Computed values

Compound & Case & Method & Remark & Piezoelectrically stiffened longitudinal sound velocity along the c axis [km s⁻¹] \\
\hline
wurtzite-structure ZnO with 8.33% of its cation sites occupied by Co & fully relaxed Zn$_{44}$Co$_{4}$O$_{48}$ supercell, one special quasi-random structure & HSE06 hybrid DFT & not checked against measurements & 6.45 \\
wurtzite ZnO:Ce with 2.08% cation-site substitution and 2.08% of cation sites vacant for charge compensation & fully relaxed Zn$_{46}$CeO$_{48}$ supercell, one special quasi-random structure & DFT-LDA & not checked against measurements & 6.41 \\